Computed values

mBEEF run on Nb₁₄B₁₃S (space group C2) finished: density of states within about 0.4 eV of the Fermi energy = 0.306 states/eV per atom
HSE06 run on SnAu₃Ag₂ (space group C2) (remark: doubtful: it includes the strain energy of another functional's geometry) finished: formation energy from the elements = -0.06 eV/atom
HSE06 run on Ag4TeO4S (space group P213), Mn substituting for Ag (6-fold site), 1 in 16 finished: ΔE_sub = -0.95 eV
PBEsol run on NiCoLa (space group P6̄m2), Au_{Co} center, 1 in 8 finished: ΔE_sub = -1.02 eV